DFT results

When a surface Hf atom (bonded to 6 O and N, and to F of the adsorbate; 1.4 Å below the adsorbate-free surface's top heavy atom) beside reacted XeF2 (split into Xe (with no bond to the surface) and 2 × F (on Hf)) on aminated m-HfO₂(001) with 3.8 bridging NH₂/nm² and 3.8 bridging OH/nm² (surface coverage 0.95 nm⁻²) is calculated with r2SCAN+rVV10 (remark: the surface is metastable, as it has a lower form; other products may be lower), the distance from Hf to its nearest bonded O neighbour is 2.05 Å, the longest Hf–O bond length is 2.41 Å, the bond distance R(Hf–N) is 2.40 Å and the Hf–F bond length to the adsorbate is 2.01 Å.